Calculated properties

HSE06 run on vacancy on the C site near the SiO2-on-4H-SiC(1-100) interface, 0.2 Å into the 4H-SiC from interface 2, at a site bonded to 1 O + 3 Si (remark: one site in one model; one charge is only metastable; the defect moves or rebonds away from this site; includes a wider rearrangement of the stack; this method missed its lab check) finished: ε(0/-1) − E_VBM, 4H-SiC = 4.06 eV, 0/-1 defect level measured down from the conduction-band bottom of 4H-SiC = -0.92 eV, thermodynamic transition level ε(0/-1) relative to the valence band maximum of amorphous SiO2 = 6.56 eV, separation between the amorphous SiO2 conduction-band edge and the 0/-1 trap level, EC − Et = 0.92 eV, ε(0/-2) − E_VBM, 4H-SiC = 3.84 eV, 0/-2 defect level measured down from the conduction-band bottom of 4H-SiC = -0.71 eV